Computed values

HSE06@PBE gives an ultrathin sheet of In₆TeS₅ (-1.5% uniaxial strain along the shortest lattice vector) (remark: doubtful) a conduction band minimum below the vacuum level of 4.0 eV. HSEsol predicts that a sheet of GeSe (+0.75% biaxial strain in its plane) has a conduction band minimum below the vacuum level of 4.2 eV. PBE predicts that an ultrathin sheet of BiSbSeTe₂ (in-plane uniaxial ε = +0.8%, ⊥ shortest lattice translation) (remark: doubtful) has a conduction band minimum below the vacuum level of 4.6 eV. PBEsol predicts that a sheet of InTe (on the lattice of InSe) has a conduction band minimum below the vacuum level of 3.7 eV. revPBE gives a sheet of ZnO a conduction band minimum below the vacuum level of 2.6 eV. PBEsol predicts that a sheet of Bi2Te3 (+3% uniaxial strain along a shortest lattice vector, other dimensions held) has a conduction band minimum below the vacuum level of 4.7 eV. SCAN gives an ultrathin sheet of ZrSSe a conduction band minimum below the vacuum level of 5.7 eV. PBE predicts that a sheet of CdBr2 has a conduction band minimum below the vacuum level of 4.1 eV. r²SCAN gives a sheet of RbF (on the lattice of CsF) a conduction band minimum below the vacuum level of 0.5 eV. LAK gives a sheet of Mo2SSe3 (+3% uniaxial strain along a shortest lattice vector) (remark: doubtful) a conduction band minimum below the vacuum level of 3.8 eV. LDA predicts that an ultrathin sheet of SnSSe (in the PtSSe lattice) (remark: doubtful) has a conduction band minimum below the vacuum level of 5.5 eV. LAK predicts that a sheet of TiSnF8 has a conduction band minimum below the vacuum level of 6.8 eV. HSE06 gives an ultrathin sheet of ScAsSe₂Te (remark: doubtful) a conduction band minimum below the vacuum level of 5.2 eV. r²SCAN gives a sheet of SnGeSb4Te8 a conduction band minimum below the vacuum level of 4.2 eV. r²SCAN gives an ultrathin sheet of SnPbCl₄ (+4% uniaxial strain along the shortest lattice vector) a conduction band minimum below the vacuum level of 4.3 eV. r²SCAN gives a sheet of SnSe a conduction band minimum below the vacuum level of 3.3 eV. PBEsol gives an ultrathin sheet of BiSbTe₃ a conduction band minimum below the vacuum level of 4.4 eV. SCAN gives an ultrathin sheet of PtPdSe₂S₂ (+0.75% uniaxial strain along the shortest lattice vector) a conduction band minimum below the vacuum level of 4.1 eV. r²SCAN predicts that a sheet of MoSeTe (+2% biaxial strain in its plane) (remark: doubtful) has a conduction band minimum below the vacuum level of 4.5 eV. r²SCAN gives a sheet of ZrSnS4 a conduction band minimum below the vacuum level of 6.2 eV. r²SCAN predicts that a sheet of MgP2SnS6 (+0.8% biaxial strain in its plane) has a conduction band minimum below the vacuum level of 3.8 eV. rev-vdW-DF2 predicts that an ultrathin sheet of PtSnS₂Se₂ (in-plane uniaxial ε = +1%, ⊥ shortest lattice translation) (remark: doubtful) has a conduction band minimum below the vacuum level of 4.6 eV. LDA predicts that a sheet of SbI3 (+1.6% biaxial strain in its plane) has a conduction band minimum below the vacuum level of 4.2 eV. PBEsol gives an ultrathin sheet of MoSTe (strained +1.5% along both in-plane axes) (remark: doubtful) a conduction band minimum below the vacuum level of 3.5 eV. PBE0@PBE gives an ultrathin sheet of Bi₂STe₂ (remark: doubtful) a conduction band minimum below the vacuum level of 4.5 eV. PBEsol gives an ultrathin sheet of CuTe₂Cl (strained +3.6% along both in-plane axes) a conduction band minimum below the vacuum level of 4.2 eV. vdW-DF2 gives an ultrathin sheet of GaSe (gallium selenide) (strained +0.75% along both in-plane axes) a conduction band minimum below the vacuum level of 5.0 eV. r²SCAN predicts that an ultrathin sheet of SnTe₂ (tin ditelluride) has a conduction band minimum below the vacuum level of 5.4 eV. PBE+SOC predicts that an ultrathin sheet of MoWSe₄ (strained +1% along both in-plane axes) has a conduction band minimum below the vacuum level of 3.8 eV. PBE gives an ultrathin sheet of Sn₂HfSSe₅ (+1% uniaxial strain along the shortest lattice vector) (remark: doubtful) a conduction band minimum below the vacuum level of 5.6 eV. PBEsol predicts that a sheet of VReS4 (-2% biaxial strain in its plane) has a conduction band minimum below the vacuum level of 4.3 eV. PBEsol gives an ultrathin sheet of PbO (lead(II) oxide) (+0.5% uniaxial strain along the shortest lattice vector) a conduction band minimum below the vacuum level of 2.2 eV.